[r²SCAN] Ru2GdP2 [I4/mmm, tetragonal]: N(E_F) = 0.30 per eV per atom
[r²SCAN] Mg2Ba3 [P4/mmm, tetragonal]: bulk elastic modulus = 13 GPa
[r²SCAN+rVV10] C8H14CuO12 [P21, monoclinic]: volume = 8.6 Å3/atom
[r²SCAN] Pt2RuLa5 [C2/m, monoclinic]: absorption cross section per particle volume (C_abs/V) for a small sphere immersed in water, 400 to 700 nm = 20 μm²/μm³, absorption cross section per particle volume (C_abs/V) for a small sphere immersed in water, 700 to 1350 nm = 5.7 μm²/μm³
[r²SCAN] Ca2PN3 [Cmce, orthorhombic]: m_e* = 0.62 mₑ
[r²SCAN] YbCmO4 [R-3m]: mean imaginary dielectric constant ε₂ due to interband transitions at wavelengths of 800 to 2500 nm = 9.8
[r²SCAN] KNaAl2O9As2 [Pnma, orthorhombic]: bulk elastic modulus = 71 GPa
[r²SCAN+rVV10] UCrS4 [P2/m, monoclinic]: μ_Cr = 2.71 μB, μ_U = 1.31 μB
[r²SCAN+rVV10] Y3CuTe2 [C2/m]: L* = 58, a* (CIELAB colour) = 4, CIE 1976 b* coordinate = -8, C* value in CIELAB color space = 9
[r²SCAN+rVV10] C15H18O4S [P-1]: electron DOS mass m_de = 12 mₑ, conduction band effective density of states N_c at room temperature = 1.1e+21 cm^-3, gap to the next-higher conduction band = 0.01 eV, hole mass = 19 mₑ, density-of-states mass m_d* for holes = 11 mₑ, valence band effective density of states N_v at room temperature = 9.8e+20 cm^-3
[r²SCAN] CuPd6W [P4/mmm, tetragonal]: absorptive part of the interband relative permittivity at 3 eV = 18, absorptive part of the interband relative permittivity at 5 eV = 6.0
[r²SCAN] Al5Rh4Nb [P4/mmm, tetragonal]: N(E_F) = 0.28 per eV per atom